Task: estimate the r2SCAN with HSE06 band edges result for a Nb dopant on a Hf site in Lu4Hf3O12 (P-1) (position 1a, x/a = 0, y/b = 0, z/c = 0).
Answer: (+/0) CTL above the VBM 4.17 eV, (+/0) CTL below the CBM 2.03 eV, (0/−) CTL above the VBM 5.01 eV, (0/−) CTL below the CBM 1.19 eV, (−/2−) CTL above the VBM 5.33 eV and (−/2−) CTL below the CBM 0.87 eV

Task: estimate the HSE06 result for Ni on V's site in Bi4V2O11 (P-1) (remark: further charges may be stable).
Answer: (3+/2+) CTL above the VBM 0.56 eV and (3+/2+) CTL below the CBM 2.74 eV